Computed values

With DFT (PBEsol), we obtain for rhombohedral B$_2$NP (11-20) (space group R3m) (8.7 Å slab) (remark: doubtful: it includes the strain energy of another functional's geometry) an E$_{surf}$ of 0.63 J/m^2.

Calculations on monoclinic CaMg$_7$O$_2$F$_{12}$ (space group Pm) with DFT (PBEsol) yield an electron band mass of 0.48 m_e.

With DFT (PBEsol), we obtain for Ti at the Sc position (Ti$_{Sc}$) (site 1 of 2) in rhombohedral Sc$_2$InAlO$_6$ (space group R3) (sublattice concentration 1/8) a unit-cell parameter a of 5.227 Å, a length of lattice vector c of 13.97 Å, an average distance from the impurity site to the 6 nearest atoms of 2.057 Å and a ΔV/V (per-atom volumes) of -0.455 %.

With DFT (PBEsol), we obtain for Sb substituting for Ti in ZrTiO4 (space group I-4m2) (1 in 5) a total spin magnetic moment of the cell of 1 μB and a maximum local spin moment of 0.196 μB.